Calculated properties

[r²SCAN, of the electrons alone, at long wavelengths] Nd₂MgHfO₆ (P2₁/c): birefringence Δn = 0.059, n = 2.054
[r²SCAN, of the electrons alone, at long wavelengths] NdAlO₃ (Imma): birefringence Δn = 0.047, n = 2.060
[r²SCAN, of the electrons alone, at long wavelengths] Hf₂ZrO₆ (P2₁/c): birefringence Δn = 0.087, n = 2.155
[HSE06, of the electrons alone, at long wavelengths] SrTh(BO₃)₂ (Pmc2₁): birefringence Δn = 0.089, n = 1.799
[r²SCAN, of the electrons alone, at long wavelengths] ZnSc₃InGa₄TiO₁₅ (C2): birefringence Δn = 0.109, n = 2.005